First-principles data

| Compound | Symmetry | System | Functional | Remark | Result |
|---|---|---|---|---|---|
| monoclinic intermetallic Ru2NiAgAl6 | C2 | aluminum-site silicon (site 4 of 6), sublattice concentration 1/18 | DFT (PBEsol) | - | DOS within ~0.4 eV of E_F 0.302 states/eV per atom |
| (100) tetragonal intermetallic CaGa2Al2 surface | P4/nmm | film 6.4 angstroms in thickness | rVV10 | - | theoretical E_gap 0.00 eV |
| (110) tetragonal intermetallic CoPd2Al3 surface | P4/mmm | film 8.2 angstroms in thickness | hybrid DFT (HSE06) | doubtful | work function φ 4.87 eV |
| TaCr2 | Fd-3m | Au substituting for Cr, 1 in 16 | DFT (r2SCAN) | - | lattice parameter a 6.934 Å; ⟨d_NN⟩ (dopant site, 6-fold coordination) 2.584 Å; volume change per atom 1.729 % |
| trigonal rubidium lithium tin bromide (RbLiSnBr6) | P312 | - | SevenNet-l3i5+D3(BJ) (machine-learned potential) | - | K_0 13 GPa |
| LaNi2SbN | Cmcm | (100) surface, 3.8 Å film | hybrid DFT (HSE06) | doubtful | work function φ 3.11 eV |
| monoclinic Al4N3P | Pm | neutral phosphorus on the aluminum site (site 2 of 4), 32-site supercell | DFT (r2SCAN) | - | theoretical largest energy gap near the Fermi level 1.382 eV; theoretical occupied-unoccupied gap 1.382 eV |
| Hf2TaMoGe2 | Pmc21 | - | LAK | - | DOS within ~0.4 eV of E_F 0.247 states/eV per atom |
| (11-20) rhombohedral S2SeTe2Zn5 surface | R3m | film 8.1 angstroms in thickness | HISS+SOC | - | conduction band minimum below the vacuum level 3.11 eV |
| tetragonal Al2Fe2PtRhTi2 | P-4m2 | - | DFT (r2SCAN) | - | DOS within ~0.4 eV of E_F 0.358 states/eV per atom; DOS spin polarization near E_F 63.86 %; highest spin magnetic moment among all atomic sites 1.249 μ_B |
| monoclinic intermetallic YNi3 | C2/m | yttrium-site tantalum (16-fold site), sublattice concentration 1/9 | DFT (PBEsol) | - | DOS within ~0.4 eV of E_F 1.030 states/eV per atom; highest spin magnetic moment among all atomic sites 0.000 μ_B |
| Pd3AgCu2 | P-3m1 | - | DFT (r2SCAN) | - | lattice parameter a 2.751 Å; c lattice constant 13.03 Å |
| (101) tetragonal intermetallic Hf2Ni2Sn surface | P42/mnm | film 9.7 angstroms in thickness | hybrid DFT (HSE06) | - | work function φ 3.81 eV |
| monoclinic HfS3TeZr | P2/m | hafnium-site niobium (4-fold site), sublattice concentration 1/4 | rVV10 | doubtful | total spin moment per cell 0.269 μ_B; highest spin magnetic moment among all atomic sites 0.176 μ_B |
| (100) tetragonal intermetallic LaNiCuAl2 surface | P4/nmm | film 6.3 angstroms in thickness | DFT (PBEsol) | - | γ_surf 1.41 J/m² |
| orthorhombic lutetium telluride (Lu2Te3) | Fddd | (100) surface, film 8.4 angstroms in thickness | hybrid DFT (HSE06) | - | theoretical E_g^dir 1.671 eV |